Within r²SCAN on HSE06 geometries, the Al-Zr pair (Al_{Hf}–Zr_{Hf}) in m-hafnium oxide (charge 0, spin 1/2, about C1 symmetry, nucleus: Hf with 7 O at 2.02 to 2.29 Å, 2.29 Å from the atom with the most spin) (remark: a lower, rearranged state exists; the isotropic part lacks core polarization) is found to have an isotropic hyperfine coupling constant of ¹⁷⁷Hf of -15.1 MHz and a dipolar ¹⁷⁷Hf hyperfine coupling constant T (A∥ = a_iso + 2T) of -0.76 MHz.